Computed values

Calculations on 2H-SiC (from an initial WZ structure) with GGA-PBEsol yield an E − E(R3m) of 2.81 meV per atom.